Calculated properties

r2SCAN+rVV10 gives the reaction OH* + EtSH → SEt* + H2O (surface group's replacement) on hydroxylated α-Al2O3(0001) with 15.3 bridging OH/nm² (1.37 nm² cell) (remark: the product isn't quite the equation's) a ZPE contribution to the overall reaction energy, with reactants and products both at infinite separation of -0.05 eV.
HSE06-D3(BJ)//r2SCAN+rVV10 gives the reaction O-H* + SiMe2(nOct)(NMe2) → O-SiMe2(nOct)* + HNMe2 (SiMe2(nOct)(NMe2) = (dimethylamino)dimethyl(octyl)silane) on methyl-terminated amorphous SiO2 with residual OH (2.8 Si-CH3 and 1.4 OH per nm²), a model of SiOCH (2.90 nm² cell) (remark: r2SCAN+rVV10 missed its lab check on barriers; one patch of a glass that a learned potential made; the slab may have a lower form) an activation barrier relative to the adsorbed state of 0.70 eV and a saddle-point energy relative to the isolated reactants of -0.50 eV.